Computed values

r²SCAN on HSE06 geometries run on 4H-SiC (space group P63mc), O on C's site next to a vacancy of Si, 4H polytype, charge 0, spin 1, on the hexagonal site of C and the quasi-cubic site of Si, about Cs symmetry, nucleus: C with 3 Si at 1.82 to 1.83 Å, 3.3 Å from the atom with the most spin (remark: in a test radical the isotropic part was over 25% off the all-electron value) finished: ¹³C isotropic hyperfine parameter a_iso = 76.8 MHz, dipolar ¹³C hyperfine coupling constant T (A∥ = a_iso + 2T) = 19.1 MHz